pristine Mo(110), H2 adsorbed, 1.12 nm² slab cell, gas phase at 10 Pa; transition-state theory on rev-vdW-DF2//r²SCAN+rVV10 (remark: this method missed its lab check on desorption); log₁₀ of the equilibrium fractional surface coverage of the undissociated molecule at 250 °C, reactions excluded -5.9